{"formula": "FeAl6Ge2", "sg": "P31m", "case": "Ge-site As (AsGe), sublattice concentration 1/12", "xc": "r2SCAN", "substitution energy [eV]": -0.48}
{"formula": "beta-vanadium pentoxide", "case": "vanadium-site Ni (Ni(V)) (4-fold site), sublattice concentration 1/8", "xc": "LDA+U", "net spin moment of the cell [μB]": 1.001, "largest spin moment on one atom [μB]": 0.580}
{"formula": "PtSnNb2S8", "sg": "Pm", "xc": "HSEsol", "theoretical band gap [eV]": 0.00}
{"formula": "CTAS (Ca3Al3Si2TaO14)", "case": "Al-site Ge (GeAl), sublattice concentration 1/9", "xc": "HSE06", "lattice constant a [Å]": 8.021, "lattice constant c [Å]": 4.965, "mean distance from the doped site to its 4 nearest neighbours [Å]": 1.891, "change in volume per atom [%]": 0.950}